BeCu7 in No. 123, (104) slab by r2SCAN → E_vac − EF 4.92 eV
VZrSi in No. 129, (111) slab by PBEsol → E_vac − EF 4.34 eV
PdLaSb2 in No. 129, (103) slab by r2SCAN → E_vac − EF 3.98 eV
SnPtZr6 in No. 200, (321) slab by r2SCAN → E_vac − EF 3.57 eV
NdNiGa in Pnma, (201) surface, no spin by r2SCAN → E_vac − EF 3.40 eV
Ca2RhZn6 in R-3m, (10-11) surface by r2SCAN → E_vac − EF 3.12 eV
In2Ag2Ba in No. 62, (113) slab by r2SCAN → E_vac − EF 3.37 eV
Ga5Ba3 in No. 194, (0001) slab by r2SCAN → E_vac − EF 2.07 eV
Mo3W2Ta4 in No. 139, (110) slab by r2SCAN → E_vac − EF 4.70 eV
ZnNi2P in No. 62, (301) slab, NSP calculation by r2SCAN → E_vac − EF 4.68 eV
CaCu5-type Fe5Y, (11-21) slab by r2SCAN → E_vac − EF 3.89 eV
Ba3MoN3 in R-3, (11-20) surface by r2SCAN → E_vac − EF 2.35 eV
Nb2Ti3C4 in No. 12, (001) slab by r2SCAN → E_vac − EF 3.43 eV
B20 RhSi, (110) slab by r2SCAN → E_vac − EF 5.07 eV
GaY6Te2S3 in No. 12, (131) slab by r2SCAN+rVV10 → E_vac − EF 2.96 eV
ThSi in No. 62, (010) slab by r2SCAN → E_vac − EF 2.90 eV
Ni2Hf3Si3 in No. 63, (131) slab, NSP calculation by LDA → E_vac − EF 4.58 eV
α-Zr in No. 194, (10-11) slab by r2SCAN → E_vac − EF 3.80 eV; vs expt.: Zr (P63/mmc): work function = 4.1 eV (thermionic emission)
HfZr3 in P6/mmm, (10-10) surface by r2SCAN → E_vac − EF 3.69 eV
InGeO2 in No. 166, (01-15) slab by r2SCAN → E_vac − EF 4.94 eV
TiGe in Pnma, (001) surface by r2SCAN+rVV10 → E_vac − EF 4.18 eV
La2Ir2Si in C2/c, (11-1) surface by r2SCAN → E_vac − EF 2.73 eV
TiAu4 in I4/m, (231) surface by r2SCAN → E_vac − EF 4.88 eV
HfTe5 in No. 63, (010) slab by r2SCAN+D4 → E_vac − EF 4.48 eV